Computed values

Formula & Case & Functional & Remark & Result \\
\hline
reaction Ru(dmbd)* + O* → Ru* + CH3C(CH2)C(CH2)(CH3)O* on Ru(10-11) & dmbd: 2,3-dimethylbutadiene & harmonic transition-state theory on rev-vdW-DF2 & this method missed its lab check on barriers; the saddle is only one stage's, and another may be higher; DFT didn't follow the whole path & base-10 logarithm of the per-site forward rate constant in s⁻¹ at 200 °C and unit coverages -16.2; base-10 logarithm of the per-site forward rate constant in s⁻¹ at 300 °C and unit coverages -11.3; base-10 logarithm of the per-site forward rate constant in s⁻¹ at 400 °C and unit coverages -7.9; base-10 logarithm of the per-site reverse rate constant in s⁻¹ at 300 °C and unit coverages -2.2 \\
the reaction Mo(CH2CHCH2)Cp(CO)2* → Mo(CH2CHCH)Cp(CO)2* + H* on Mo(110) & - & harmonic transition-state theory on r2SCAN+rVV10//rev-vdW-DF2 & the same calculation in rev-vdW-DF2 missed its lab check on barriers; it probably has a faster way to split & log10(kf/s⁻¹) at 200 °C 5.2; log10(kf/s⁻¹) at 300 °C 6.8; log10(kf/s⁻¹) at 400 °C 7.9; base-10 logarithm of the per-site reverse rate constant in s⁻¹ at 300 °C and unit coverages -4.3; log10 γ at 300 °C, γ = reaction probability per gas-surface collision 0.0 \\
loss of one Cl atom from adsorbed SiH2Cl2 to the Rh(211) surface, leaving SiH2Cl* and Cl* & - & harmonic transition-state theory on optB88-vdW//rev-vdW-DF2 & the same calculation in rev-vdW-DF2 missed its lab check on barriers; it probably has a faster way to split; the saddle is mainly another motion than the bond's breaking; further bonds break past the saddle & log10(kf/s⁻¹) at 200 °C 11.9; log10(kf/s⁻¹) at 300 °C 12.1; log10(kf/s⁻¹) at 400 °C 12.1; log10 γ at 300 °C, γ = reaction probability per gas-surface collision 0.0 \\